Computed values

[r2SCAN on HSE06 geometries] rutile TiO2 (P42/mnm), Cr on Ti's site, charge +1, spin 1/2, about C1 symmetry, nucleus: Ti with 6 O at 1.90 to 2.01 Å, 2.94 Å from the atom with the most spin: net spin on the atom (in its Voronoi cell) = 0.007 electrons
[HSE] w-AlN, Ca_Al–Ca_Al pair, energetically preferred configuration in each charge state (remark: the spin is unsure; not checked against measurements): relaxation volume (charge +1, Fermi level at the valence band top) = 24.2 Å³, relaxation volume (charge +1, Fermi level at the conduction band bottom) = 31.2 Å³, slope of the formation energy with tensile biaxial strain in the (001) plane (charge +1, Fermi level at the valence band top) = -483 meV/%, slope of the formation energy with tensile strain under uniaxial stress along [100] (charge +1, Fermi level at the valence band top, minimum over orientations) = -181 meV/%, slope of the formation energy with tensile strain under uniaxial stress along [100] (charge +1, Fermi level at the valence band top, maximum over orientations) = -157 meV/%
[harmonic transition-state theory on r2SCAN+rVV10//rev-vdW-DF2] reaction Mo(CH2CHCH2)Cp(CO)2* → MoCp(CO)2* + CH2CHCH2* on Mo(321) precovered with 6.6 CO per nm², 1.67 nm² surface supercell (remark: the same calculation in rev-vdW-DF2 missed its lab check on clean surfaces' barriers; an adsorbate's ring lies on the surface, and has nearly left its metal; the barrier may be far too high, as the path may not begin at the reactant's lowest pose; the saddle is mainly another motion than the bond's breaking; may be too fast, as any rise to the separated fragments isn't counted): log10 of the forward rate constant in s⁻¹ (200 °C) = 7.1, log10 of the forward rate constant in s⁻¹ (300 °C) = 8.2, log10 of the forward rate constant in s⁻¹ (400 °C) = 9.0
[r²SCAN] bixbyite Y2O3, Bi_Y, Y site, CN = 6 (O), d_avg = 2.28 Å, M = 0 μB (q = -2), 1 μB (q = -3), metastable at q = -3 (remark: one charge is never the lowest (negative U); one charge would lose its carrier to a band; the host itself traps this carrier about as well; this method missed its lab check): transition level above valence band (-2/-3) = 4.89 eV, transition level below conduction band (-2/-3) = -0.22 eV
[r2SCAN on r2SCAN+rVV10 geometries] bare Al(111) surface, N atom (in C6H18N3Sn; bonded to 2 C and Sn) of reacted Sn(NMe2)4 (split into C6H18N3Sn (on Al) and C2H6N (on Al)), θ = 0.91 nm⁻² (remark: other products may be lower; the hole is probably overscreened in this small cell; a charge-transfer final state, so the main line may lie higher): Bader charge of N (with the core hole, counting its charge) = -1.18 e, adsorbate's gain of Bader electrons with the core hole (which overstates the charge transfer) = 0.72
[HISS] an Al vacancy near the interface of Si3N4 on the polar faces of Al0.25Ga0.75N, 1.4 Å into the Al0.25Ga0.75N from interface 2, the N face, (000-1), of Al0.25Ga0.75N against Si3N4, at a site bonded to 4 N (remark: one site in one model; includes a wider rearrangement of the stack; not converged with the cell's size; the same calculation in HSE06 missed its lab check): effective correlation energy U (charge -2) = 0.01 eV
[PBEsol ΔSCF on r2SCAN+rVV10 geometries] F-covered α-cristobalite SiO2(101) (F coverage = 4.9 nm⁻²), Si atom (bonded to 2 N and 2 C) of intact adsorbed SiMe2(NMe2)2, θ = 0.61 nm⁻² (remark: not checked against measurements): core-level Si 2p3/2 binding-energy shift (relative to Si bonded to 2 N and 2 C in gaseous SiMe2(NMe2)2) = 1.34 eV
[HSE] baddeleyite (ZrO2), Sc_Zr, charge 0, spin 1/2, about C1 symmetry, nucleus: Zr with 7 O at 2.04 to 2.24 Å, 2.17 Å from the atom with the most spin (remark: a lower, rearranged state exists; the isotropic part lacks core polarization): axial ⁹¹Zr hyperfine coupling b (A∥ = a + 2b) = 0.61 MHz
[r²SCAN] lanthanum- and hydrogen-doped HfO2 in the nonpolar Pbcn o-phase (3.12% of cation sites and 1.56% of anion sites, respectively), zero external stress, random alloy modelled by one Hf31LaO63H SQS (remark: not checked against measurements): shortest edge of the pseudocubic cell = 4.930 Å, middle edge of the pseudocubic cell = 5.231 Å, longest edge of the pseudocubic cell = 5.738 Å
[LAK on r2SCAN geometries] amorphous In-Ga-Zn oxide (In:Ga:Zn = 1:4:1), O atom (neighbours Ga at 1.78 Å (which has 3 O), Zn at 1.94 Å (5 O), Zn at 2.03 Å (5 O); 3.08 Å from the defect) at an O vacancy holding one H (charge 0; as H on metal; the missing O was bonded to 1 In and 2 Ga; nearest metals Ga at 1.7 Å, In at 2.2 Å, Ga at 2.9 Å, Ga at 3.2 Å and Ga at 3.6 Å) (remark: not checked against measurements; a learned potential made the glass; it may ionize in a larger cell; this form is never the stable one in HSE06): isotropic ¹⁷O hyperfine coupling = -44.7 MHz, principal ¹⁷O hyperfine value (smallest in size) = -28.7 MHz, principal ¹⁷O hyperfine value (middle in size) = -28.9 MHz, principal ¹⁷O hyperfine value (largest in size) = -76.6 MHz
[r²SCAN] amorphous InZnO_x (In/Zn = 5/1), O atom (bonded to 4 In; 3.42 Å from the defect) at interstitial H (charge -1; as a hydroxyl; nearest metals In at 2.6 Å, In at 3.0 Å, In at 3.0 Å, In at 3.3 Å and In at 3.3 Å) (remark: such values missed their lab check; a learned potential made the glass; the structure isn't a minimum in HSE06; it may ionize in a larger cell; metals trap two of the electrons, and in HSE06 such forms are almost never as stable as charge +1; includes a lasting rearrangement of the glass; the sign means little, as η is near 1): quadrupole coupling C_Q of ¹⁷O = 1.70 MHz, field-gradient asymmetry η = 0.99
[rev-vdW-DF2] adsorbed HI on Al-terminated NiAl(100) (remark: some starts fell apart, so it may be short-lived): I-H bond length within the adsorbate = 1.67 Å
[r²SCAN] amorphous mixed oxide of indium, gallium and zinc in the atomic proportions 4:1:1, O atom (bonded to 3 In and 1 Zn; 3.55 Å from the defect) at an O vacancy (charge +2; the missing O was bonded to 3 In and 1 Ga; nearest metals Ga at 2.3 Å, In at 2.6 Å, In at 2.6 Å, In at 2.6 Å and Zn at 2.7 Å) (remark: such values missed their lab check; a learned potential made the glass): quadrupole coupling C_Q of ¹⁷O = -1.94 MHz, field-gradient asymmetry η = 0.70
[binary-encounter-Bethe (BEB) theory on Hartree-Fock orbitals with an ωB97M-V threshold] gaseous SnHMe3, name: hydridotrimethyltin (remark: this method missed its lab check): peak total electron-impact ionization cross section = 13.6 Å²
[LAK on r2SCAN geometries] bulk BAs (F-43m) in which Te substitutes for 3.12% of the As (N_Te = 1.1×10²¹ cm⁻³), periodic dopants in the neutral charge state, lattice vectors of the r2SCAN-relaxed undoped host, spin-orbit effects omitted (remark: not checked against measurements): shift of the valence band edge on doping (aligned at the host's cores) = -0.054 eV, spectral weight kept by the valence band edge = 100 %, share of the valence band edge on Te = 2.0 %, shift of the conduction band edge on doping (aligned at the host's cores) = -0.102 eV, spectral weight kept by the conduction band edge = 99 %, share of the conduction band edge on Te = 7.3 %
[PBEsol ΔSCF on r2SCAN+rVV10 geometries] hydrogen-passivated Si0.5Ge0.5(100)-2×1 surface (one H on each dimer atom), F atom (bonded to Si of the surface) of reacted SF4 (split into F3S (on Ge) and F (on Si)), θ = 0.82 nm⁻² (remark: its lab check passed, but had no case like this; one random arrangement of the alloy; other products may be lower): core-level F 1s binding energy (from the vacuum level of the adsorbate-free surface, calibrated to one measured line) = 690.18 eV
[optB88-vdW//rev-vdW-DF2] Ir(cyclo[CCHCHCHCH])(CH2CHCHCH2)* on the Ir(100) surface (remark: the same calculation in rev-vdW-DF2 missed its lab check; an adsorbate's ring lies on the surface, and has nearly left its metal): formation energy (against Ir(s), CH4(g) and H2(g)) = 6.45 eV
[HISS] beta-Ga2O3 (C2/m), Ti_Ga–V_O pair, Ga site: 6-fold O coordination, mean distance 2.00 Å, O site: 3-fold Ga coordination, mean distance 1.87 Å, net moment 1 μB (q = +2) and 0 μB (q = +1), metastable geometry for q = +2 (remark: one charge is never the lowest (negative U); the pair isn't bound at some charges): mass-weighted displacement ΔQ between the charge states (+2/+1) = 3.70 amu^½ Å, largest displacement of an atom between the charge states (+2/+1) = 0.27 Å
[HSE] an N dangling bond (backed by two Si) with Se in place of the N near the interface of Si2N2O on Si(001), 0.4 Å into the amorphous Si2N2O from interface 1 (remark: one site in one model): net spin moment (charge state +2) = 0.00 μB, length of the Se atom's shortest bond, to Si (charge state +2) = 2.281 Å, intrinsic atomic orbital (IAO) charge of the Se atom (charge state +2) = -0.05 e
[B3LYP-D4/C-PCM] second transition structure along the aqueous reaction pathway for F⁻-mediated Si–O scission in SiO2 modeled as a Si(OH)2F-OSiH3 cluster, 6 further explicit waters, etchant at 1 mol/L, associative path; at this point: Si-O breaks: Si-O distance (bond to the leaving group) = 2.622 Å, magnitude of the imaginary frequency = 111 cm-1
[DFT-LDA] CuInP2S6-type AgGaP2Se6 monolayer, energy-minimized from a polar starting model (remark: not checked against measurements; it has no polar well): valence band maximum relative to the vacuum above = -5.509 eV, conduction band minimum relative to the vacuum above = -4.519 eV
[r2SCAN+rVV10] freestanding (101)-oriented tetragonal ZrO2 (P42/nmc) thin film with a thickness of 6 cation layers, planes indexed in a 3.6 Å × 3.6 Å × 5.2 Å cell, no surface passivation, 2 substitutional Lu (Zr site, top cation layer) and 1 vacant O site per 45 Å² cell (remark: this method missed its lab check; the doped film is only metastable with the dopants in the middle): segregation energy from the film's middle (negative if favorable) = -0.400 eV per Lu
[optB88-vdW on rev-vdW-DF2 geometries] bare Cu(110), ordered monolayer of the phosphonic acid C4H11O3P (R-PO(OH)2 → RPO3H* + ½ H2, R = butyl), 3.72 molecules per nm², 1 per cell (remark: not checked against measurements; noisy by about 0.05 eV): work function of the uncoated surface = 4.75 eV
[r²SCAN] amorphous GaZnO_x (Ga/Zn = 1/5), O atom (bonded to 4 Zn at 1.92 to 2.04 Å), pristine structure from quench run 5 (remark: such values missed their lab check; a learned potential made the glass): quadrupole coupling C_Q of ¹⁷O = 2.96 MHz, field-gradient asymmetry η = 0.35
[binary-encounter-Bethe (BEB) theory on G0W0 levels//ωB97X-D3(BJ)] gaseous SnMeF, name: fluoro(methyl)tin (remark: not checked against measurements): electron energy at the peak of the ionization cross section = 72 eV
[r2SCAN on r2SCAN+rVV10 geometries] non-crystalline TiSi2O6, one Kr atom, deepest energy well in a single cell, centered 3.24 Å from the closest atom of the undisturbed matrix, with a closest contact of 3.35 Å between Kr and O (remark: not checked against measurements; a learned potential made the glass; bonds of the glass change): solution energy (from the free gas, negative if bound) = -0.04 eV
[rev-vdW-DF2] reaction of adsorbed Ta(CH3)NCl2 with adsorbed H to form adsorbed TaNCl2 and CH4 on the N-terminated (10-11) surface of ε-TaN (remark: this method puts whole depositions too far uphill): reaction energy (each species adsorbed separately) = 0.29 eV
[rev-vdW-DF2] reaction Sc(Me-amd)Cp2(g) + 27/5 Al(CH3CH(CH2)CH3)3(g) → Al3Sc(s) + 12/5 AlCp(g) + 81/5 CH3C(CH2)CH3(g) + 2 HCN(g) + 53/5 H2(g), Me-amd: N,N'-dimethylacetamidinate (remark: this method missed its lab check, putting depositions too far uphill): electronic reaction energy = 19.41 eV, reaction free energy with each gas at 1 bar (200 °C) = -0.87 eV, reaction free energy with each gas at 1 bar (300 °C) = -4.44 eV, reaction free energy with each gas at 1 bar (400 °C) = -8.01 eV
[r2SCAN+rVV10] a single Rh adatom at a close-packed step of V(110) (remark: this method missed its lab check on metal adatoms; the adatom is metastable, as it's lower once it enters or rearranges the surface): adsorption energy at the step's foot, from the free atom (negative if bound) = -6.832 eV
[harmonic transition-state theory on optB88-vdW//rev-vdW-DF2] the reaction Si3H8* → SiH3SiHSiH3* + H* on Si-terminated NbSi2(10-12) precovered with 6.5 Br per nm², 1.53 nm² cell (remark: the same calculation in rev-vdW-DF2 missed its lab check on clean surfaces' barriers; the surface itself rearranges; the layer rearranges into a higher form than its reference, and a lower one may exist; an adsorbed state may be short-lived; the barrier may be far too high, as the top wasn't joined to the reactant; getting through the layer probably has a higher barrier; no saddle, as the path falls straight to the products): log10 of the backward rate constant in s⁻¹ (300 °C, per site at unit coverages) = 4.0
[r²SCAN] Ti2N (P42/mnm), (100) surface, anti-rutile-type structure, 19.7 Å slab, with a stepped cut in a cell of 3.02 × 9.87 Å, on one of the slab's two faces, for the Ti atom 1.69 Å below the outermost atom (remark: r2SCAN probably overstates the clean faces' magnetism): Bader charge = 1.11 e, shortest Ti-N distance = 2.044 Å, atomic magnetic moment = 0.08 μB
[DD-RSH-CAM] HfSiO4 (I41/amd), Fe on Si's site: distance from the Fe atom to its nearest neighbour, O (charge +2) = 1.71 Å, displacement of the Fe atom from the lattice site (charge +2) = 0.17 Å, distance from the Fe atom to its nearest neighbour, O (charge +1) = 1.75 Å, displacement of the Fe atom from the lattice site (charge +1) = 0.25 Å, distance from the Fe atom to its nearest neighbour, O (charge -1) = 1.82 Å, displacement of the Fe atom from the lattice site (charge -1) = 0.00 Å